First-principles data

Task: estimate the DFT (PBEsol) result for NiCo6Al (space group P4/mmm).
Answer: energy of formation -0.09 eV/atom

Task: estimate the MACE-MPA-0 (machine-learned potential) result for Ba3Sc4O9 (space group No. 148).
Answer: energy of formation -3.35 eV/atom

Q: What does RPA@r²SCAN give for PbMoF6 (space group No. 166)?
A: The energy of formation is -2.45 eV/atom.

Task: estimate the DFT-LDA result for W2CrTe4Se2 (space group No. 156) (FM) (remark: doubtful: it includes the strain energy of another functional's geometry).
Answer: energy of formation -0.13 eV/atom

Task: estimate the DFT (PBEsol) result for Co2AgNi2Al5 (space group No. 38).
Answer: energy of formation -0.48 eV/atom

Q: What does DFT-LDA give for Ti5MoRh4 (space group No. 123) (remark: doubtful: it includes the strain energy of another functional's geometry)?
A: The energy of formation is -0.66 eV/atom.

Q: What does MACE-MPA-0 (machine-learned potential) give for Mo2CAs (space group No. 25) (remark: doubtful: it relaxed to a cell whose proportions differ from the given one's by over 8%)?
A: The energy of formation is 0.05 eV/atom.

Q: What does DFT (PBEsol) give for LaPtInO6 (space group No. 149)?
A: The energy of formation is -1.56 eV/atom.

Task: estimate the TPSS result for VRh (space group No. 51) (remark: doubtful: it includes the strain energy of another functional's geometry).
Answer: energy of formation -0.33 eV/atom

Task: estimate the r2SCAN meta-GGA result for Co2TaSi2 (space group No. 139).
Answer: energy of formation -0.44 eV/atom

Task: estimate the r2SCAN meta-GGA result for 8H-ZnS (space group P63mc) (started as P63mc).
Answer: energy of formation -0.98 eV/atom
In experiments on ZnS (phase not stated), the formation enthalpy is -206 kJ/mol (298 K).

Q: What does rev-vdW-DF2 give for Al2SSe2 (space group No. 164)?
A: The energy of formation is -0.91 eV/atom.